Calculations on the bound vacancy–bromine pair in molybdenum (Im-3m) (vacancies in thermal equilibrium, HBr and H2 partial pressures of 1 bar each, neglecting compound formation) with r2SCAN+rVV10 on rescaled r2SCAN geometries (remark: not checked against measurements) yield a base-10 logarithm of the solid solubility of bromine at 100 °C in atoms per matrix atom of -56.1, a base-10 logarithm of the solid solubility of bromine at 400 °C in atoms per matrix atom of -33.0 and a base-10 logarithm of the solid solubility of bromine at 800 °C in atoms per matrix atom of -22.2.
With r2SCAN+rVV10 on rescaled r2SCAN geometries, we obtain for interstitial Br in Ru (P63/mmc) (under 1 bar of Br2, if no compound forms) (remark: not checked against measurements; the small cell strains the interstitial, raising its energy) a base-10 logarithm of the solid solubility of bromine at 100 °C in atoms per matrix atom of -133.8, a base-10 logarithm of the solid solubility of bromine at 400 °C in atoms per matrix atom of -76.5 and a base-10 logarithm of the solid solubility of bromine at 800 °C in atoms per matrix atom of -49.9.
Calculations on a bromine interstitial (Br_i) in copper dialuminide (I4/mcm) (Br2 partial pressure of 1 bar, provided no compound precipitates) with PBEsol on rescaled r2SCAN geometries (remark: not checked against measurements; the small cell strains the interstitial, raising its energy) yield a base-10 logarithm of the solid solubility of bromine at 100 °C in atoms per matrix atom of -36.9, a base-10 logarithm of the solid solubility of bromine at 400 °C in atoms per matrix atom of -22.7 and a base-10 logarithm of the solid solubility of bromine at 800 °C in atoms per matrix atom of -16.1.
With r2SCAN+rVV10 on rescaled r2SCAN geometries, we obtain for a bromine interstitial (Br_i) in nickel monoaluminide (Pm-3m) (Br2 partial pressure of 1 bar, provided no compound precipitates) (remark: not checked against measurements; the small cell strains the interstitial, raising its energy) a base-10 logarithm of the solid solubility of bromine at 100 °C in atoms per matrix atom of -108.8, a base-10 logarithm of the solid solubility of bromine at 400 °C in atoms per matrix atom of -62.2 and a base-10 logarithm of the solid solubility of bromine at 800 °C in atoms per matrix atom of -40.6.
Calculations on the bound vacancy–bromine pair in wolfram (Im-3m) (equilibrium vacancies, 1 bar Br2, compound formation excluded) with r2SCAN+rVV10 on rescaled r2SCAN geometries (remark: not checked against measurements) yield a base-10 logarithm of the solid solubility of bromine at 100 °C in atoms per matrix atom of -68.3, a base-10 logarithm of the solid solubility of bromine at 400 °C in atoms per matrix atom of -39.5 and a base-10 logarithm of the solid solubility of bromine at 800 °C in atoms per matrix atom of -26.1.
With r²SCAN, we obtain for the bound vacancy–bromine pair in iridium (Fm-3m) (equilibrium vacancies, 1 bar Br2, compound formation excluded) (remark: not checked against measurements) a base-10 logarithm of the solid solubility of bromine at 100 °C in atoms per matrix atom of -69.2, a base-10 logarithm of the solid solubility of bromine at 400 °C in atoms per matrix atom of -39.8 and a base-10 logarithm of the solid solubility of bromine at 800 °C in atoms per matrix atom of -26.1.
Calculations on a bromine interstitial (Br_i) in elemental rhodium (Fm-3m) (HBr/H2 atmosphere at 1 bar per gas, in the absence of compound formation) with r²SCAN (remark: not checked against measurements; the small cell strains the interstitial, raising its energy) yield a base-10 logarithm of the solid solubility of bromine at 100 °C in atoms per matrix atom of -108.6, a base-10 logarithm of the solid solubility of bromine at 400 °C in atoms per matrix atom of -62.7 and a base-10 logarithm of the solid solubility of bromine at 800 °C in atoms per matrix atom of -41.4.